Calculated properties

Formula & Symmetry & System & Theory & Wire-grid extinction ratio at 365 nm [dB] & Wire-grid transmittance at 365 nm [%] \\
\hline
NaNi(SO4)F & C2/c & - & Meep, on r2SCAN+U with the gap of HSE06 & 0.0 & 96 \\
HoZrCo$_{4}$ & F$\bar{4}$3m & - & Meep, on r2SCAN & 31.7 & 70 \\
hexagonal Co$_{2}$Ge & - & - & Meep, on r2SCAN & 25.5 & 65 \\
ScFe$_{4}$Si$_{2}$ & Pnnm & - & Meep, on r2SCAN & 25.7 & 65 \\
LiSc$_{4}$Se$_{5}$S & C2/m & - & Meep, on r2SCAN & 22.8 & 68 \\
Ta2Se3 & P21/m & - & Meep, on r2SCAN & 24.8 & 67 \\
Sb$_{5}$Se & Imm2 & - & Meep, on r2SCAN+rVV10 & 23.5 & 74 \\
Sr$_{3}$Ir$_{2}$O$_{7}$ & P2/c & - & Meep, on r2SCAN with the gap of HSE06 & 14.0 & 70 \\
RbTbSe$_{2}$ & R$\bar{3}$m & - & Meep, on r2SCAN with the gap of HSE06 & 2.1 & 94 \\
Ba$_{2}$Mn$_{2}$As$_{2}$O & P6$_{3}$/mmc & gap: own, wavelength: 365, period: 100, width: 30, height: 150 & Meep, on r2SCAN+rVV10 & 21.4 & 67 \\
SrV$_{2}$O$_{6}$ & Pnma & - & Meep, on r2SCAN+U with the gap of HSE06 & 0.1 & 96 \\
Mg$_{2}$Hg & Pnma & gap: HSE06, wavelength: 365, period: 100, width: 30, height: 150 & Meep, on PBEsol & 23.1 & 80 \\